First-principles data

Q: What does B2GP-PLYP-D3(BJ)//ωB97X-D3(BJ) give for the gas-phase dissociative ionization e⁻ + Ru(allyl)Br(CO)2 → Ru(allyl)Br(CO) + CO⁺ + 2 e⁻ (remark: not checked against measurements)?
A: The thermochemical threshold energy at 0 K is 15.24 eV.

Q: What does PBE0-D3(BJ)//ωB97X-D3(BJ) give for the gas-phase dissociative electron attachment e⁻ + Mg(OMe)2 → Mg(OMe)⁻ + OCH3 (remark: not checked against measurements)?
A: The thermochemical threshold energy at 0 K is 2.58 eV.